First-principles data

| Compound | Case | Method | Remark | Result |
|---|---|---|---|---|
| amorphous GaZnO_x (Ga/Zn = 1/1) | Zn atom (bonded to 4 O at 1.91 to 2.08 Å) (the lower in coupling of 2 such), defect-free, quenched sample 8 | LAK on r2SCAN geometries | such values missed their lab check; a learned potential made the glass | QCC C_Q for Zn-67 -21.2 MHz |
| amorphous InGaZnO4 (cooled at 3 K/ps) | Zn atom (bonded to 4 O; 3.51 Å from the defect) at an O vacancy with one H 3.6 Å away (charge -1; as H on metal; the missing O was bonded to 2 In and 1 Zn; the metals nearest to the vacant site are Zn at 1.4 Å, Ga at 1.5 Å, In at 2.4 Å, Zn at 2.9 Å and Zn at 3.5 Å) | HSE06 on r2SCAN geometries | such values missed their lab check; a learned potential made the glass; metals trap two of the electrons, and in HSE06 such forms are almost never as stable as charge +1 | QCC C_Q for Zn-67 33.4 MHz |
| amorphous In-Ga-Zn oxide (In:Ga:Zn = 2:1:3) | Zn atom (bonded to 3 O; to 4 O without the defect; 2.70 Å from the defect) at interstitial H (charge -1; as a hydroxyl; nearest metals Zn at 2.5 Å, Ga at 2.7 Å, Zn at 2.7 Å, In at 2.9 Å and In at 2.9 Å) | HSE06 on r2SCAN geometries | such values missed their lab check; a learned potential made the glass; it may ionize in a larger cell; metals trap two of the electrons, and in HSE06 such forms are almost never as stable as charge +1; includes a lasting rearrangement of the glass | QCC C_Q for Zn-67 -23.0 MHz |
| amorphous InZnO_x (In/Zn = 1/2) | Zn atom (neighbours O at 1.99, 2.00 and 2.00 Å; H at 1.74 Å; nearest metal Zn at 2.91 Å; 1.74 Å from the defect) at an O vacancy holding one H (charge +1; as H on metal; the missing O was bonded to 2 In and 2 Zn; nearest metals Zn at 1.9 Å, In at 2.1 Å, In at 2.2 Å, Zn at 2.7 Å and Zn at 3.4 Å) | HSE06 on r2SCAN geometries | such values missed their lab check; a learned potential made the glass; includes a lasting rearrangement of the glass | QCC C_Q for Zn-67 -15.7 MHz; η (EFG) 0.75 |
| amorphous GaZnO_x (Ga/Zn = 1/2) | Zn atom (bonded to 5 O; 3.58 Å from the defect) at interstitial H (charge -1; as H on metal; nearest metals Zn at 1.6 Å, Zn at 1.6 Å, Ga at 3.0 Å, Zn at 3.5 Å and Zn at 3.6 Å) | LAK on r2SCAN geometries | such values missed their lab check; a learned potential made the glass; usually not the lowest form at this charge; includes a lasting rearrangement of the glass | QCC C_Q for Zn-67 -14.6 MHz |
| non-crystalline In–Ga–Zn oxide with [In]:[Ga]:[Zn] = 4:1:1 | Zn atom (bonded to 4 O; 3.50 Å from the defect) at an O vacancy holding two H (charge +2; as one H on metal and a hydroxyl; the missing O was bonded to 3 In; nearest metals In at 2.1 Å, In at 2.1 Å, In at 2.2 Å, In at 3.0 Å and In at 3.5 Å) | HSE06 on r2SCAN geometries | such values missed their lab check; a learned potential made the glass; the structure isn't a minimum in HSE06 | QCC C_Q for Zn-67 -24.6 MHz |
| amorphous In-Zn oxide (In:Zn = 1:5) | Zn atom (bonded to 4 O; 1.98 Å from the defect) at an O vacancy (charge 0; the missing O was bonded to 2 In and 2 Zn; nearest metals In at 1.5 Å, Zn at 2.0 Å, In at 2.5 Å, Zn at 2.5 Å and Zn at 3.3 Å) | HSE06 on r2SCAN geometries | such values missed their lab check; a learned potential made the glass; includes a lasting rearrangement of the glass | QCC C_Q for Zn-67 16.9 MHz |
| amorphous InZnO_x (In/Zn = 1/3) | Zn atom (bonded to 4 O; 3.61 Å from the defect) at interstitial H (charge -1; as a hydroxyl; nearest metals Zn at 2.3 Å, Zn at 2.4 Å, Zn at 2.4 Å, In at 2.7 Å and Zn at 2.8 Å) | LAK on r2SCAN geometries | such values missed their lab check; a learned potential made the glass; it may ionize in a larger cell; metals trap two of the electrons, and in HSE06 such forms are almost never as stable as charge +1; includes a lasting rearrangement of the glass | QCC C_Q for Zn-67 -16.8 MHz |
| amorphous GaZnO_x (Ga/Zn = 1/5) | Zn atom (with a share of the trapped electrons; neighbours O at 1.95 and 2.13 Å; H at 1.64 Å; nearest metal Zn at 2.40 Å; 1.6 Å from the defect) at an O vacancy holding one H (charge -1; as H on metal; the missing O was bonded to 1 Ga and 3 Zn; nearest metals Zn at 1.6 Å, Zn at 2.2 Å, Zn at 2.2 Å, Ga at 2.3 Å and Zn at 3.3 Å) | r²SCAN | such values missed their lab check; a learned potential made the glass; it may ionize in a larger cell; metals trap two of the electrons, and in HSE06 such forms are almost never as stable as charge +1 | QCC C_Q for Zn-67 24.1 MHz; η (EFG) 0.46 |
| amorphous GaZnO_x (Ga/Zn = 2/1) | Zn atom (bonded to 4 O; to 3 O without the defect; 3.83 Å from the defect) at interstitial H (charge +1; as a hydroxyl; nearest metals Ga at 2.3 Å, Ga at 2.4 Å, Ga at 2.6 Å, Zn at 2.6 Å and Zn at 3.0 Å) | LAK on r2SCAN geometries | such values missed their lab check; a learned potential made the glass | QCC C_Q for Zn-67 35.3 MHz |
| amorphous GaZnO_x (Ga/Zn = 5/1) | Zn atom (bonded to 4 O at 1.93 to 2.03 Å), defect-free, quenched sample 7 | r2SCAN with semicore states | such values missed their lab check; a learned potential made the glass | QCC C_Q for Zn-67 13.2 MHz |
| amorphous In-Ga-Zn oxide (In:Ga:Zn = 2:3:1) | Zn atom (bonded to 4 O; 3.28 Å from the defect) at an O vacancy holding one H (charge +1; as H on metal; the missing O was bonded to 2 Ga and 1 Zn; nearest metals Ga at 1.7 Å, Ga at 1.7 Å, Zn at 2.6 Å, Ga at 3.5 Å and Zn at 3.5 Å) | HSE06 on r2SCAN geometries | such values missed their lab check; a learned potential made the glass; includes a lasting rearrangement of the glass | QCC C_Q for Zn-67 14.8 MHz |